Simulation summary

Formula & System & Method & Remark & Result \\
\hline
reaction in water in which H2O2, acting with NH3, oxidizes the Ge–Si bond of GeH2(SiH3)-SiH3 (a molecular model of SiGe) & stepwise oxidation by 1 molar preassociated etchant with 3 added explicit waters & r2SCAN-D4/SMD//B3LYP-D4 & this method missed its lab check; the vibrations don't confirm a saddle & Gibbs energy of the third transition state relative to the separated reactants (Ge-O forms, O-O breaks and 2 H transfers, 25 °C) 76.4 kJ/mol \\
O-deficient site (V_O) with 2 H added, close to the a-Al2O3/a-InGaZn4O7 interface & d_int = 0.2 Å (in a-Al2O3, from interface #1) & DFT (r2SCAN) & one site in one model; a nearby site is lower; a lower state of another sort isn't counted; a lower structure may be missing; its depth differs with its charge; not checked against measurements & reaction energy for defect passivation using H2 molecules as source or sink of atoms, Fermi level at the middle of the amorphous InGaZn4O7 band gap (exothermic negative) -0.94 eV \\
non-crystalline In–Ga–Zn oxide with [In]:[Ga]:[Zn] = 3:1:2 & Zn atom (bonded to 4 O; 3.70 Å from the defect) at interstitial H (charge -1; as H on metal; nearest metals Zn at 1.8 Å, In at 1.9 Å, In at 2.8 Å, Zn at 3.1 Å and Ga at 3.3 Å) & LAK on r2SCAN geometries & such values missed their lab check; a learned potential made the glass; usually not the lowest form at this charge & ⁶⁷Zn NMR quadrupolar coupling parameter C_Q -26.7 MHz \\
near-interface Ga vacancy with 3 added H in an amorphous Al2O3/amorphous InGa3Zn2O8 stack & d_int = 2.2 Å (in a-InGa3Zn2O8, from interface #1) & DFT (r2SCAN) & one site in one model; includes a wider rearrangement of the stack; not checked against measurements & binding energy, positive = bound, referenced to 3 separate H interstitial atoms 5.5 Å into the amorphous InGa3Zn2O8, at E_F = E_V(a-InGa3Zn2O8) -0.71 eV \\